SCAN predicts that K3Nb2AsSe11 (Cc) has a theoretical lowest direct bandgap of 1.50 eV.
r2SCAN-L predicts that TeCl4 (C2/c) has an a of 17.109 Å, a b of 10.595 Å, a unit-cell edge length c of 15.326 Å and an interaxial angle β of 116.81 °.